formula, symmetry, method, result, experiment
SeS, P1, HSE06+D3, lattice constant c 9.234 Å; density 3.180 g/cm³; mean distance to the nearest neighbour 2.145 Å; shortest distance from S to its first shell of neighbours 2.032 Å; longest distance from S to its first shell of neighbours 2.207 Å, SeS (phase not stated): density = 3.29 g/cm³
SeO₂, P4₂/mnm, rev-vdW-DF2, density of states within about 0.2 eV of the Fermi level 0.040 states/eV per atom; shear modulus (Hill average) 60.72 GPa; Young's modulus (Hill average) 162.0 GPa; Poisson's ratio (Hill average) 0.334, -